Simulation summary

Ca₂AsSb₂ (No. 71) / r2SCAN / formation enthalpy: -0.87 eV per atom
L12 Fe3Pt (Pm-3m) / HSE06 / formation enthalpy: -0.28 eV per atom
YLuV2O8 (I-4) / PBEsol / formation enthalpy: -3.04 eV per atom
HfAgGa₂ intermetallic (No. 123) / r2SCAN / formation enthalpy: -0.31 eV per atom